MnPdAuAl [F-43m]; DFT (r2SCAN); interband ε_2 at 3 eV: 7.6; interband ε_2 at 5 eV: 7.9